ordered Mg0.2Cd0.8S (I-4m2)
functional: PBEsol
formation enthalpy: -0.78 eV atom⁻¹

Nb6IrNi (Pm-3)
functional: HSE06
formation enthalpy: -0.30 eV atom⁻¹

In4GeSb2S (I-42m)
functional: MS1
formation enthalpy: -0.14 eV atom⁻¹

Zr2Ti2PdPt3Si4 (Fmm2)
functional: HSE06
formation enthalpy: -1.07 eV atom⁻¹

Sr2AlNbO6 (I4/m)
functional: MACE-MPA-0+D3(BJ) (machine-learned potential)
formation enthalpy: -3.21 eV atom⁻¹

KLa2TaS4O2 (P-1)
functional: r2SCAN+D3(BJ)-ATM
remark: doubtful: it includes the strain energy of another functional's geometry
formation enthalpy: -2.45 eV atom⁻¹

HfTi2N2 (Immm)
functional: HSE06
formation enthalpy: -1.62 eV atom⁻¹

HfCl2Br2 (P2/c)
functional: LDA
remark: doubtful: it includes the strain energy of another functional's geometry
formation enthalpy: -1.88 eV atom⁻¹

Ga2AsBi (I-42d)
functional: SOGGA
formation enthalpy: -0.07 eV atom⁻¹

PbSiGe2 (Pmm2)
functional: r2SCAN
formation enthalpy: 0.23 eV atom⁻¹

HfPtGe (Pnma)
functional: PET-MAD-S 1.6 (machine-learned potential)
formation enthalpy: -0.95 eV atom⁻¹

AgLiIn2Se4 (I-4)
functional: MS2
remark: doubtful: it includes the strain energy of another functional's geometry
formation enthalpy: -0.65 eV atom⁻¹

ZrCoNiZn (F-43m)
functional: MS-B86bl
formation enthalpy: -0.32 eV atom⁻¹

Sc2ZnIn (Fm-3m)
functional: BEEF-vdW
formation enthalpy: -0.38 eV atom⁻¹

Al4La (I4/mmm)
functional: vdW-DF-C09
formation enthalpy: -0.19 eV atom⁻¹
measured: Al4La (β'): formation enthalpy -176 kJ/mol

Cu2Sn2As3Sb (C2)
functional: PBEsol
formation enthalpy: 0.04 eV atom⁻¹